Computed values

With DFT-r2SCAN, we obtain for Y$_9$Mg$_5$Pt$_4$ (No. 123) a G of 26.7 GPa, an elastic modulus (E) of 69.5 GPa, a Poisson's ratio of 0.30, a crystallographic density D$_x$ of 6.19 g/cm^3, a bulk modulus of 58.7 GPa and a universal anisotropy index A^U of 0.94.

With DFT-r2SCAN, we obtain for Nb$_2$MoB$_2$ (No. 127) a mean imaginary part of the interband dielectric function from 800 to 2500 nm of 45.